Computed values

Q: What does PBEsol on HSE06 geometries give for the vacancy–Sn complex (Vac_O–Sn_Hf) in baddeleyite-type HfO2 (-1 charge state, spin-1/2, at the O site with 3 Hf neighbors at an average distance of 2.08 Å, near-C1 symmetry)?
A: The net spin on all the Hf atoms is 0.30 electrons, the net spin on all the O atoms is 0.36 electrons and the net spin on all the Sn atoms is 0.35 electrons.